InSbTe3 (space group R3m, rhombohedral), two-dimensional structure, 1 layer / DFT-LDA (remark: doubtful) / conduction band minimum below the vacuum level 4.58 eV
CaCl2-type CaBr2 (space group Pnnm), (001) surface, 10.8 Å film / GGA-PBEsol / conduction band minimum below the vacuum level 2.08 eV